Sr4RuFeO8 in Cmmm was studied in r²SCAN, where its density of states N(E) averaged over approximately EF ± 0.4 eV equals 0.098 states/eV per atom, its spin polarisation of the electronic states near the Fermi level equals 52.37 % and its maximum spin magnetic moment on a single atom equals 3.888 μ_B. Within SevenNet-l3i5 (machine-learned potential), SnGe3STeSe2 in Pm is found to have a formation energy of -0.24 eV per atom.